First-principles data

At the HSE06 level, a (001)-oriented slab of TiIn intermetallic (t_film ≈ 10 Å, surface ∥ parent {10-10}_hex, Au replacing the outermost In) (remark: doubtful: the run may have ended in a false, metastable or unconverged electronic or spin state) shows a vacuum work function of 4.04 eV.

According to WC, the (100) facet of tetragonal barium gold gallium silicide (BaAu2GaSi) [P4/nmm] (slab thickness = 9.1 Å) has a vacuum work function of 3.61 eV.

At the PBEsol level, the (010) facet of orthorhombic BaRh2In5 intermetallic [Immm] (slab thickness = 7.8 Å) shows a vacuum work function of 3.67 eV.

At the optB88-vdW level, the (010) surface of Rh3GeBi2 [Cmc21] (10.1 Å film) shows a vacuum work function of 4.64 eV.

According to vdW-DF3-opt1, the (100) facet of tetragonal CaRuNiGa2 intermetallic [I-4m2] (slab thickness = 8.3 Å) has a vacuum work function of 4.11 eV.

According to LDA, a (110)-oriented slab of HfAgCuIn intermetallic (~14 Å thick, outermost Ag replaced by Au) has a vacuum work function of 4.76 eV.

According to v2-sregTM, the (110) surface of ZrPd2Ag [P4/mmm] (4.8 Å film) (remark: doubtful) has a vacuum work function of 4.27 eV.

According to PBEsol, the (100) facet of tetragonal La5In3 intermetallic [I4/mcm] (slab thickness = 12.7 Å) has a vacuum work function of 3.29 eV.

At the PBEsol level, the (110) facet of tetragonal Zr2TaRh intermetallic [P4/mmm] (slab thickness = 7.0 Å) shows a vacuum work function of 4.17 eV.

At the HSE06 level, the trigonal Cr2SbTe6 (11-20) surface [P-31m] (slab thickness = 10.5 Å) (remark: not the ground state) shows a vacuum work function of 5.24 eV.

At the PBEsol level, the (100) surface of ZrIn3 [I4/mmm] (4.2 Å film) shows a vacuum work function of 3.99 eV.

At the MS-B86bl level, a (110)-oriented slab of PtAu3 intermetallic (parent-cubic {100} orientation, thickness of about 8 Å, with replacement of the outermost gold by silver) shows a vacuum work function of 4.45 eV.

According to SOGGA, the (001) facet of orthorhombic YNiGa2 intermetallic [Cmcm] (slab thickness = 13.1 Å) has a vacuum work function of 4.12 eV.

At the HSE06 level, the (10-10) facet of hexagonal tantalum chromium germanide (TaCrGe) [P-62m] (slab thickness = 11.6 Å) (remark: doubtful) shows a vacuum work function of 4.26 eV.

According to r2SCAN+rVV10, the tetragonal Y5GeTe4 (001) surface [I4/m] (slab thickness = 12.0 Å) has a vacuum work function of 3.04 eV.

At the r²SCAN level, the (100) surface of LaFeSi3 [I4mm] (6.2 Å film) (remark: doubtful: the cells may be in different spin or electronic states, so their differences needn't come from the stated change) shows a vacuum work function of 3.84 eV.

According to r2SCAN+SOC, the (100) facet of monoclinic ScHf2Zn9 intermetallic [C2/m] (slab thickness = 12.5 Å) has a vacuum work function of 4.10 eV.

According to GAM, the (001) facet of orthorhombic Hf3TiIn intermetallic [Cmcm] (slab thickness = 6.5 Å) has a vacuum work function of 3.76 eV.

According to HSE06, the (101) facet of tetragonal magnesium zirconium arsenide (MgZr2As2) [P4/mbm] (slab thickness = 12.8 Å) has a vacuum work function of 3.70 eV.

At the r2SCAN+rVV10 level, the (110) facet of orthorhombic barium copper manganese selenide (BaCuMnSe3) [Cmcm] (slab thickness = 11.4 Å) shows a vacuum work function of 4.32 eV.

At the LDA level, Pb(Sb) in a sheet of Sb2Te3 (doped with 12.5% lead) (remark: doubtful) shows a vacuum work function of 5.19 eV.

At the HSE06 level, the (100) surface of Cs2NbCl4I2 [I4/mmm] (3.9 Å film) shows a vacuum work function of 4.40 eV.

According to r2SCAN+SOC, the (10-10) facet of hexagonal Ca5ZnPb3 intermetallic [P6_3/mcm] (slab thickness = 8.1 Å) has a vacuum work function of 3.91 eV.

At the HSE06 level, the (110) facet of tetragonal Hf2NbGa intermetallic [P4/mmm] (slab thickness = 7.3 Å) shows a vacuum work function of 4.45 eV.

At the mBEEF level, the (010) facet of orthorhombic ruthenium palladium oxide (RuPdO4) [Cmmm] (slab thickness = 9.5 Å) shows a vacuum work function of 6.74 eV.

According to HISS, the (001) surface of Ru2CoAl2 [I4/mmm] (7.0 Å film) has a vacuum work function of 3.37 eV.

At the PBEsol level, a (11-20)-oriented slab of titanium gallium nitride (Ti2GaN) (~9 Å thick, indexed on the ordered crystal's axes, outermost Ti replaced by Hf) shows a vacuum work function of 3.38 eV.

According to PBEsol, the (10-10) facet of rhombohedral YAu4Zn3 intermetallic [R-3m] (slab thickness = 3.8 Å) has a vacuum work function of 4.40 eV.

At the r2SCAN+D3(BJ) level, a sheet of SnTaVS6 [Cm] (2 layers) (remark: doubtful) shows a vacuum work function of 6.04 eV.

At the r2SCAN+rVV10 level, the (001) facet of tetragonal Mn2Pd3 intermetallic [I4/mmm] (slab thickness = 15.5 Å) (remark: not the ground state) shows a vacuum work function of 4.66 eV.

According to r²SCAN, the (10-10) surface of V2W7 [P-3m1] (11.4 Å film) has a vacuum work function of 4.19 eV.

At the rVV10 level, an atomically thin sheet of monoclinic hafnium titanium vanadium selenide (HfTi2VSe8) [P2/m] (layer count 2) shows a vacuum work function of 5.58 eV.